Calculated properties

Formula, Symmetry, Case, Method, Result
WMo2, No. 164, "+1% (0001) biaxial strain, out-of-plane dimension fixed", EAM (force field), "energy relative to the unstrained cell 6.549 meV/atom; mean in-plane stress, positive in tension 6.508 GPa"
scandium tantalate (ScTaO4), No. 14, in the YTaO4 lattice, DFT (PBEsol), computed smallest direct gap 2.491 eV